Simulation summary

compound & symmetry & theory & result \\
\hline
NiSi₂ & No. 164 & RPBE & density of states N(E) averaged over approximately E_F ± 0.2 eV 0.290 states/eV per atom; Fermi-surface average of v_F 9.711 10⁵ m/s \\
ZrReSe₄ & No. 187 & PBE+D3(BJ) & volume 22.0 Å³/atom \\